Formula, Space group, System, Theory, Remark, Result
HfZr3Au8, No. 71, -, r2SCAN, -, "near-Fermi-level density of states (DOS, window half-width ≈ 0.4 eV) 0.487 states/eV per atom"
BaCaMg, No. 107, -, PBEsol, -, min. optical phonon freq. at Γ (imag. as negative) 91.29 1/cm
NbAuAl2, No. 123, "biaxially strained by +2% in the (100) plane, cell otherwise fixed", PBEsol, -, "near-Fermi-level density of states (DOS, window half-width ≈ 0.2 eV) 0.352 states/eV per atom; ⟨v_F⟩ 4.754 10⁵ m/s; energy difference ΔE with respect to the unstrained lattice 12.91 meV/atom; average in-plane stress (tensile positive) 6.181 GPa"
MoO2I2, No. 15, at 2 gigapascals, r2SCAN+rVV10, -, "near-Fermi-level density of states (DOS, window half-width ≈ 0.2 eV) 0.130 states/eV per atom"
L12 CrPd3, Pm-3m, -, PBEsol, not the ground state, E_form 0.0 eV atom⁻¹
Zr2VGa3, R-3m, -, PET-OMat-S (machine-learned potential), -, min. optical phonon freq. at Γ (imag. as negative) 72.07 1/cm
Ga2Al2N3As, No. 25, -, LDA, -, "near-Fermi-level density of states (DOS, window half-width ≈ 0.2 eV) 0.106 states/eV per atom"
BaSrCdMoO6, F-43m, on the lattice of BaSrZnMoO6, r2SCAN, -, min. optical phonon freq. at Γ (imag. as negative) -187.8 1/cm; mean electronic dielectric constant ε_∞ 4.718; isotropically averaged refractive index n(λ → ∞) 2.172; refractive index difference n_e − n_o 0.000
TiTaWRu3, P3m1, -, HSE06, -, "near-Fermi-level density of states (DOS, window half-width ≈ 0.2 eV) 0.913 states/eV per atom"
Sr4GeTe5, I4/mmm, -, r2SCAN, without LO-TO splitting, highest Γ-point phonon frequency 155 1/cm
SnMo3Se8, R-3, -, LDA, -, calculated band gap 0.0 eV
Ta5Ru, No. 65, -, r2SCAN+SOC, -, mean atomic volume 17 Å3/atom